Computed values

baddeleyite-type hafnium oxide, O_i-Ti_Hf complex, charge -1, spin 1/2, about C1 symmetry, nucleus: O with 2 O at 2.03 to 2.30 Å and 3 Hf at 2.12 to 2.32 Å, part of the defect and with the most spin
functional: DD-PBE0 on HSE06 geometries
remark: this charge is never the stable one
isotropic part of the ¹⁷O hyperfine tensor: -54.9 MHz
electron–nuclear dipolar coupling constant T for ¹⁷O (A∥ = A_iso + 2T): -94.9 MHz
e²qQ/h for ¹⁷O: -8.50 MHz
spin-up minus spin-down electron count in the atom's Voronoi cell: 0.583 electrons